Calculated properties

At the rVV10 level, Hf2Sn3S10 in P-3m1 (+5.4% shear strain between [11-20] and [0001]) shows an E(ε) − E(0) of 1.985 meV atom⁻¹ and a shear stress σs of 0.502 GPa. According to r²SCAN+rVV10, Pb3SnSe3Te in R3m (-3% biaxial strain in the (0001) plane, other dimensions held) has an E(ε) − E(0) of 20.57 meV atom⁻¹ and an average in-plane normal stress (+ tensile, − compressive) of -3.896 GPa. According to PBEsol, AlIn2AsSb2 in P3m1 (biaxially strained by +1% in the (0001) plane) has an E(ε) − E(0) of 1.875 meV atom⁻¹ and an average in-plane normal stress (+ tensile, − compressive) of 0.971 GPa. According to PET-MAD-S 1.6 (machine-learned potential), rock-salt TiC in Fm-3m (+2% uniaxial strain along [111]) has an E(ε) − E(0) of 5.200 meV atom⁻¹ and an axial stress under uniaxial loading (tensile positive) of 8.329 GPa. At the PET-OMAD-S+D3(BJ) (machine-learned potential) level, delafossite YCuO2 in R-3m (+2.4% biaxial strain in the (0001) plane, other dimensions held) shows an E(ε) − E(0) of 13.26 meV atom⁻¹ and an average in-plane normal stress (+ tensile, − compressive) of 5.678 GPa. According to PBEsol, Si2N2O in Cmc21 ([001]–[100] shear strain: +2.25%) has an E(ε) − E(0) of 1.093 meV atom⁻¹ and a shear stress σs of 1.293 GPa. According to EAM (force field), intermetallic Zr2CoNi in P21/m (biaxially strained by +0.5% in the (001) plane) (remark: doubtful: it relaxed to a cell whose proportions differ from the given one's by over 8%) has an E(ε) − E(0) of 0.270 meV atom⁻¹ and an average in-plane normal stress (+ tensile, − compressive) of 0.572 GPa. At the LDA level, AlGaZnS2O2 in C2 (+2% biaxial strain parallel to (001), zero out-of-plane strain) shows an E(ε) − E(0) of 7.963 meV atom⁻¹ and an average in-plane normal stress (+ tensile, − compressive) of 3.857 GPa. At the r²SCAN level, the magnesium silicide Mg2Si in Fm-3m (+3% biaxial strain parallel to (110), zero out-of-plane strain) shows an E(ε) − E(0) of 16.75 meV atom⁻¹ and an average in-plane normal stress (+ tensile, − compressive) of 3.954 GPa. According to HSEsol, intermetallic ZrFeRhGa in F-43m (biaxially strained by +0.75% in the (001) plane) has an E(ε) − E(0) of 1.863 meV atom⁻¹ and an average in-plane normal stress (+ tensile, − compressive) of 2.805 GPa. According to r²SCAN, rhombohedral NbKO3 in R3m (-1.5% [1-100] uniaxial strain) has an E(ε) − E(0) of 1.301 meV atom⁻¹ and an axial stress under uniaxial loading (tensile positive) of -2.630 GPa. At the r²SCAN+D3(BJ) level, LaH2I in R-3m (+3% shear strain between [11-20] and [1-100]) shows an E(ε) − E(0) of 2.176 meV atom⁻¹ and a shear stress σs of 1.119 GPa.